crystal & symmetry & functional & remark & result \\
\hline
InAl$_{3}$BN$_{5}$ & R3m & PET-OMat-S (machine-learned potential) & without LO-TO splitting & highest phonon wavenumber at q = 0 (without LO–TO splitting) 1103 1/cm \\
RbInS$_{2}$ & I4/mcm & r²SCAN & - & effective mass of electrons 0.31 m_0 \\